DFT results

compound, space group, functional, hyperbolic bandwidth [eV], mean imaginary part of the interband dielectric function from 800 to 2500 nm
AuS2Sb2, P21/m, r2SCAN+rVV10, 0.38, 7.9
GaNi4Y, P-6m2, r2SCAN, 0.00, 51
hcp Fe, P63/mmc, r2SCAN, 0.00, 16
Eu3Ga2, C2/c, r2SCAN, 0.00, 33
Al3Ir2Mg, Cmmm, r2SCAN, 0.05, 7.4
AgRhSr2, Amm2, r2SCAN, 0.00, 30
AlCaMg, Imma, r2SCAN, 0.00, 34
ScCu5Sn2, P4/mmm, r2SCAN, 0.00, 36
Au6CaY2, P6/mmm, r2SCAN, 0.00, 28
In2La3NiRh2Sn, Amm2, r2SCAN, 0.00, 34
La3PdZn, C2/m, r2SCAN, 0.00, 46
Mg3ZnGa, C2/m, r2SCAN, 0.00, 43
NbNi9Si2, P4/mmm, r2SCAN, 0.00, 52
Ni6Sc5Ti, Immm, r2SCAN, 0.00, 18
Ca8Pt2Rh3, Cmmm, r2SCAN, 0.00, 29
C2PSe3Y6, C2/m, r2SCAN, 0.00, 0.74